Sc8C3N (space group R-3m, No. 166), neutral missing nitrogen atom, 48-atom cell, chemical potentials of the pure elements | PET-OMAD-S (machine-learned potential) | defect formation enthalpy ΔH_f 4.39 eV
MgZr3 (space group Pmmn, No. 59), neutral missing magnesium atom, 32-atom host supercell, Mg-rich regime | LDA (remark: doubtful: it includes the strain energy of another functional's geometry) | defect formation enthalpy ΔH_f 2.64 eV
Zr8C3N2 (space group C2/m, No. 12), neutral missing carbon atom (site 1 of 2), 26-atom cell, chemical potentials of the pure elements | PBEsol | defect formation enthalpy ΔH_f 2.39 eV
IrGaO4 (space group I41md, No. 109), neutral missing iridium atom, 24-atom cell, chemical potentials of the pure elements | LDA (remark: doubtful: it includes the strain energy of another functional's geometry) | defect formation enthalpy ΔH_f 8.35 eV
HfZrSn2S8 (space group C2/m), neutral S vacancy (next to 2 Sn and 1 Zr), 24-atom cell, from the pure elements | HSE06 (remark: doubtful: it includes the strain energy of another functional's geometry) | defect formation enthalpy ΔH_f 1.79 eV
Pd2P (space group P31m, No. 157), neutral missing phosphorus atom (site 2 of 2), 27-atom host supercell, P-rich regime | AM05 (remark: doubtful: it includes the strain energy of another functional's geometry) | defect formation enthalpy ΔH_f 0.54 eV
TaNb14Rh (space group P4/mmm, No. 123), neutral missing niobium atom (site 3 of 5), 32-atom cell, chemical potentials of the pure elements | r²SCAN+rVV10 | defect formation enthalpy ΔH_f 3.24 eV
La2Pd3InSn4 (space group P-4m2, No. 115), neutral indium-on-tin antisite (site 1 of 3), 30-atom cell, chemical potentials of the pure elements | r²SCAN+SOC (remark: doubtful: it includes the strain energy of another functional's geometry) | defect formation enthalpy ΔH_f -0.05 eV